Simulation summary

Within HSE06 ΔSCF on r2SCAN+rVV10 geometries, a surface In atom (bonded to 5 O, and to Cl of the adsorbate; 1.3 Å below the adsorbate-free surface's top heavy atom) beside reacted HfCl4 (split into Cl3Hf (on In and O) and Cl (on In)) on hydroxyl-terminated bixbyite In₂O₃(111) with 3.4 bridging OH groups per square nanometer (coverage 0.56 per nm²) (remark: its lab check passed, but had no case like this; its calibration, in a metal, may not carry over; other products may be lower) is found to have an EB(In 3d5/2) (adsorbate-free surface E_vac = 0, calibrated to one experimental line) of 448.74 eV. Within harmonic transition-state theory on optB88-vdW//rev-vdW-DF2, acac(ads) → CH₃CCHC(CH₃)O(ads) + O(ads) on RuAl(110) with mixed Al/Ru termination (acac: acetylacetonate) (remark: the same calculation in rev-vdW-DF2 missed its lab check on barriers) is found to have a log10(kf/s⁻¹) at 200 °C of 8.9, a log10(kf/s⁻¹) at 300 °C of 9.6, a log10(kf/s⁻¹) at 400 °C of 10.2 and a log₁₀(k_−1/s⁻¹), reverse step, per site with θ = 1 for each reacting adsorbate, T = 300 °C of 4.0. Within r2SCAN meta-GGA, Al on the N site (AlN) in wurtzite AlN (space group P6₃mc) (charge +4, atom: Al with 4 N at 2.05 to 2.14 Å and 5 Al at 2.45 to 2.49 Å, part of the defect) (remark: metastable, as the same atoms form a lower defect) is found to have a net Bader charge on Al in the ground state of 1.23 e and a shift in the QTAIM atomic charge of Al from its value in the defect-free crystal of -1.17 e. The reaction Zr(C2H5)3* + F* → Zr vacancy + ZrF(C2H5)3(g) at a top Zr atom (originally bonded to 6 F) on β-ZrF₄ (1̄11) surface (1.80 nm² cell) was studied in HSE06-D3(BJ)//r2SCAN+rVV10 (remark: not checked against measurements), where its etch product desorption energy equals 1.67 eV. An ordered monolayer of the phosphonic acid C10H6F17O3P (R-PO(OH)2 → RPO3H* + ½ H2, R = 1H,1H,2H,2H-perfluorodecyl) on pristine (111) facet of Ir (3.14 molecules per nm², 2 per cell) was studied in rev-vdW-DF2 (remark: this kind of calculation missed its lab check; such changes were mostly too negative), where its ΔWF upon coating equals -0.33 eV. a free-standing (0001) film of 8 cation layers cut from hexagonal (P-3m1) La2O3 (indexed on a 3.9 × 3.9 × 6.1 Å cell, bare) was studied in HSE06 on r2SCAN+rVV10 geometries (remark: this method missed its lab check; the k-mesh can miss a band edge), where its IP (bulk VBM, average of both sides) equals 6.29 eV. The etch reaction CuBr(s) + NH3(g) → CuBr(NH3)(g) of CuBr (bulk) (space group F-43m) was studied in r2SCAN+rVV10, where its overall ΔE per removed atom equals 0.60 eV. Within rev-vdW-DF2, SiHCl3 adsorbed on Ru/Si-terminated CsCl-type RuSi(110) precovered with 2.1 tmm per nm² (0.97 nm² cell, tmm: trimethylenemethane) (remark: it may split as it lands) is found to have a longest Cl-Si bond length in the adsorbate of 2.06 Å and a silicon–hydrogen bond length in the adsorbate of 1.50 Å. Within r2SCAN-D4/SMD//B3LYP-D4 with 12 explicit outer waters, [CrF₃(H₂O)₃](aq) + e⁻ ⇌ [CrF₃(H₂O)₂]⁻(aq) + H₂O (remark: the method's mean absolute error on like measurements is 0.30 V) is found to have a standard reduction potential vs. SHE of -1.13 V. Within B2GP-PLYP-D3(BJ)//ωB97X-D3(BJ), the gas-phase dissociative ionization e⁻ + NbCl5(NHMe2) → NbCl5 + HNMe2⁺ + 2 e⁻ (remark: not checked against measurements) is found to have a thermochemical onset at 0 K of 9.46 eV. Within r2SCAN+rVV10, the reaction Hf-O + NH3 → Hf-NH2 + H-O of one molecule with one Hf-O bond in vitreous Hf₂Si₂O₅N₂ (at one 2.03 Å bond picked as typical, with the attacked Hf bonded to 5 O and 1 N, and the leaving O to 1 Si and 2 Hf at angles of 84° and 131° to the bond) (remark: a learned potential made the glass; the attacked bond doesn't fully break) is found to have a calculated gamma-point energy gap of the simulation cell at the TS geometry of 3.53 eV and a calculated HOMO–LUMO gap of the product cell at Γ of 3.54 eV. An O atom (bonded to 1 In and 3 Zn; 2.76 Å from the defect) at an O vacancy holding two H (charge +2; as one H on metal and a hydroxyl; the missing O was bonded to 3 In; nearest metals In at 1.9 Å, In at 2.3 Å, In at 2.7 Å, Zn at 3.3 Å and Zn at 3.4 Å) in amorphous ternary oxide containing indium and zinc in a mole ratio of 1 to 1 was studied in r2SCAN meta-GGA (remark: such values missed their lab check; a learned potential made the glass; includes a lasting rearrangement of the glass), where its electric quadrupole coupling constant C_Q of the O-17 nucleus equals 1.22 MHz and its electric field gradient asymmetry parameter equals 0.20.